First-principles data

Formula & Space group & Theory & Calculated band gap E_g [eV] \\
\hline
K3CO3F & R-3c & mBJ & 7.64 \\
cubic Zr3TiO8 & Pm-3m & HSE06 hybrid DFT & 3.21 \\